| crystal | system | method | remark | result |
|---|---|---|---|---|
| amorphous SiO2 with 4.1 OH per nm² | etch step (*O)Si(OH)3 + H2O(g) → *OH + Si(OH)4(g) (H2O breaking the last Si-O back bond; once the site has reacted with 2 H2O), at the Si that starts bonded to O at 1.61, O at 1.61, O at 1.63 and O at 1.65 Å, whose 1.63 Å bond breaks, 1.45 nm² cell | HSE06-D3(BJ)//r2SCAN+rVV10 with a ωB97M-V cluster correction | not checked against measurements; one patch of a glass that a learned potential made; one site of one small amorphous model; the surface is metastable, as it has a lower form | energy change on adsorption of the intact reactant (negative if bound) -0.66 eV; reaction energy from separated reactants to separated products 0.97 eV; ΔE (separated reactants → adsorbed products) -0.44 eV |
| Si(100)-(2×1), with one NH2 and one H on each dimer, and every NH2 on the same side of the row | reaction N-H* + MoO2Cl2 → N-MoO2Cl* + HCl (first ligand exchange), 1.18 nm² cell | rev-vdW-DF2//r2SCAN+rVV10 | not checked against measurements | energy of adsorption before reaction, with negative values for bound states -1.07 eV; reaction energy from separated reactants to separated products -0.01 eV; ΔE_rxn from the separated reactants to the adsorbed products, prior to desorption -0.87 eV; product desorption energy 0.86 eV |
| (0001)-oriented α-Al2O3 with a hydroxylated surface, 15.3 bridge-bonded OH per nm² | reaction O-H* + SiMe3Cl → O-SiMe3* + HCl (first ligand exchange), surface cell area 1.37 nm² | rev-vdW-DF2//r2SCAN+rVV10 | not checked against measurements | energy of adsorption before reaction, with negative values for bound states -0.46 eV; reaction energy from separated reactants to separated products 0.35 eV; E(separated products, best site found) − E(separated reactants) 0.19 eV |